First-principles data

| crystal | space group | theory | bulk modulus [GPa] |
|---|---|---|---|
| hexagonal Be3WN4 | P63mc | DFT-r2SCAN | 196 |
| Nb2ReRuAu2 | Pmma | DFT-PBEsol | 228 |
| tetragonal Nb4O | I4/mmm | DFT-r2SCAN | 208 |
| orthorhombic VRu3Ir2 | Cmcm | DFT-r2SCAN | 335 |